Computed values

MgMnSi in P4/nmm, (001) surface | r2SCAN | r2SCAN-calculated energy of nondissociative adsorption of NH3 -1.01 eV
Sc5As2S in Pnma | r2SCAN | magnetic moment 0.0 μ_B/atom